methylated amorphous SiO2 as a model for SiOCH, with 2.8 Si–CH3 nm⁻² and 1.4 OH nm⁻², reaction C4H12NSi* + H2 → C4H13NSi + H* at a full inhibitor layer of bis(dimethylamino)dimethylsilane (bound by SiMe2(NMe2)2 + H* → SiC4H12N* + C2H7N; 0.7 per nm²), lateral cell area: 1.45 nm²; r2SCAN+rVV10 (remark: one patch of a glass that a learned potential made; the slab may have a lower form); length of the new H-O bond in the product 0.96 Å
amorphous InGaZnO_x (In/Ga/Zn molar ratio 1/1/2), Zn atom (neighbours O at 1.91, 1.92 and 2.00 Å; H at 1.69 Å; nearest metal In at 3.02 Å; 1.69 Å from the defect) at an O vacancy holding two H (charge 0; as two H on metals; the missing O was bonded to 3 In and 1 Zn; nearest metals In at 2.1 Å, Zn at 2.3 Å, In at 2.5 Å, In at 2.6 Å and Zn at 3.4 Å); HSE06 ΔSCF on r2SCAN geometries (remark: not checked against measurements; a learned potential made the glass; includes a lasting rearrangement of the glass); core-level Zn 2p binding-energy shift (relative to its element's mean in the defect-free film) 0.51 eV
amorphous In-Zn oxide (In:Zn = 2:1), In atom (bonded to 4 O and 1 H; to 5 O without the defect; 1.96 Å from the defect) at interstitial H (charge -1; as H on metal; nearest metals Zn at 1.7 Å, In at 2.0 Å, Zn at 2.7 Å, In at 2.8 Å and In at 3.2 Å); r2SCAN meta-GGA (remark: not checked against measurements; a learned potential made the glass; usually not the lowest form at this charge; without the cell's charged background, about 0.2 eV higher per unit of positive charge; with the core hole its sign may differ); initial-state In 1s binding-energy shift (relative to its element's mean in the defect-free film) 0.27 eV; initial-state In 1s binding-energy shift (relative to the same atom without the defect) -0.03 eV
clean (0001) facet of Co, reaction MoCl5 → MoCl4* + Cl* at a full inhibitor layer of aniline (bound by aniline → C6H6N* + ½ H2; 2.0 per nm²), less one molecule per cell,, surface cell area 1.47 nm², p = 10 Pa; transition-state theory on rev-vdW-DF2//r2SCAN+rVV10 (remark: not checked against measurements; an unconfirmed saddle; its electronic state is in doubt; with estimated vibrations); log10 of the reverse rate constant in s⁻¹ (400 °C) 10.7; log10 of the forward rate per site in s⁻¹, ignoring the reverse reaction (400 °C) 4.1
the gas-phase dissociative electron attachment e⁻ + SnHI → SnH + I⁻; r2SCAN-D4//ωB97X-D3(BJ) (remark: not checked against measurements); thermochemical threshold energy at 0 K -0.27 eV
clean Si(111)-2×2 with adatoms, band of the Si-H stretch of SiH bonded to three Si (one mode per cell) at the reacting site after the step GeH4(g) → GeH3* + H* (at an adatom and the nearest rest atom (bare Si and bare Si)), lateral cell size 1.5 nm²; rev-vdW-DF2 (remark: the product may have lower forms); harmonic wavenumber 2072 cm-1
Sc in place of Al paired with a vacancy of N at the 180° domain wall on (21-30) in wurtzite AlN, an IDB* with a kink every 2½ cells, whose step moves those kinks, charge +1, defect at (0.333, 0.667, 0) and (0.333, 0.667, 0.5) of the non-polar parent's cell, one defect per 82 Å² of wall; LDA on r2SCAN+rVV10 geometries (remark: not checked against measurements); barrier for the same area of wall without the defect 0.976 eV
a-InGaO (In:Ga = 1:1), O atom (bonded to 3 Ga; 3.03 Å from the defect) at an O vacancy (charge +2; the missing O was bonded to 1 In and 2 Ga; nearest metals Ga at 1.7 Å, Ga at 1.8 Å, In at 2.1 Å, Ga at 3.0 Å and Ga at 3.2 Å); r2SCAN meta-GGA (remark: not checked against measurements; a learned potential made the glass; without the cell's charged background, about 0.2 eV higher per unit of positive charge; with the core hole its sign may differ); initial-state O 1s binding-energy shift (relative to its element's mean in the defect-free film) 0.18 eV; initial-state O 1s binding-energy shift (relative to the same atom without the defect) -0.29 eV
MoNTa [P4/nmm], structure optimized with r2SCAN; DFT (PBEsol) (remark: the lattice has imaginary phonons at 295 K in one or more functionals); product ρλ of resistivity and mean free path (constant mean free path, along a) 9.23 ×10⁻¹⁶ Ω m²; product ρλ of resistivity and mean free path (constant mean free path, along c) 75.9 ×10⁻¹⁶ Ω m²; product ρλ of resistivity and mean free path (constant mean free path, from the conductivity's mean over directions) 13.1 ×10⁻¹⁶ Ω m²
fragmentation of surface-bound SiH2N(C(CH3)(NCH3))(CH3) into SiH2 and N,N'-dimethylacetamidinate (Me-amd) adsorbates on MnP-type RhSi(011) with silicon termination (lattice constants b < a < c), Me-amd: N,N'-dimethylacetamidinate; optB88-vdW//rev-vdW-DF2 (remark: the same calculation in rev-vdW-DF2 missed its lab check); activation barrier from the adsorbed reactant 0.44 eV
SiO2 (amorphous) on MoS2 (monolayer), mean line of the regular Mo atoms inside the monolayer MoS2 in a stack; PBEsol on HSE06+D3(BJ) geometries (remark: one small model of the interface); standard deviation over atoms of the initial-state Mo 3d shift 0.02 eV
bare Pt(111), ordered monolayer of the thiol C12H26S (R-SH → RS* + ½ H2, R = dodecyl), 4.28 molecules per nm², 2 per cell; r2SCAN+rVV10 on rev-vdW-DF2 geometries (remark: this kind of calculation missed its lab check; such changes were mostly too negative); change in work function on coating -2.18 eV
decomposition of Ti(N(CH3)2)3* to Ti(N(CH3)2)2* and N(CH3)2* on the aluminum-terminated (110) surface of Al3Ti; optB88-vdW//rev-vdW-DF2 (remark: this method puts whole depositions too far uphill); reaction energy (each species adsorbed separately) -0.10 eV
N occupying the oxygen site in amorphous 4:1:1 In-Ga-Zn oxide, at an O site with original In–O bond lengths of 2.11, 2.11 and 2.11 Å; DD-PBE0 (remark: a learned potential made the glass; not checked against measurements, and a related check on crystals missed; a single hole may be bound too weakly; one site in one model; may include the glass's own relaxation); effective correlation energy U 0.50 eV
monoclinic HfO2 [P21/c], interstitial Co, charge +1, spin 1, about Ci symmetry, nucleus: O with 1 Co at 2.00 Å and 3 Hf at 2.09 to 2.17 Å, 2.0 Å from the atom with the most spin, mean of 2 alike; r2SCAN on HSE06 geometries (remark: in a test radical the isotropic part was over 25% off the all-electron value); isotropic ¹⁷O hyperfine coupling a -14.1 MHz; axial ¹⁷O hyperfine coupling b (A∥ = a + 2b) -3.40 MHz
pristine anatase TiO2(101), surface Ti atom (bonded to 5 O, and to O of the adsorbate; 0.7 Å below the adsorbate-free surface's top heavy atom) beside intact adsorbed MeOH, adsorbed at a surface density of 0.86 × 10¹⁴ per cm²; HSE06 ΔSCF on r2SCAN+rVV10 geometries (remark: less sure for a transition metal in a compound); core-level Ti 2p3/2 binding-energy shift (relative to the substrate's own line) 0.02 eV